Computed values

TiW2HfO8 (space group Pmmm), (010)-plane biaxial strain: -0.8% | r²SCAN | average volume per atom: 11.3 Å³/atom
CoFe (space group P-6m2), +2% uniaxial strain along [0001], other dimensions held | PBE (remark: doubtful) | mean nearest-neighbour distance: 2.458 angstrom | minimum first-shell distance around Fe: 2.458 angstrom | longest Fe–X distance (X = first-shell neighbor): 2.464 angstrom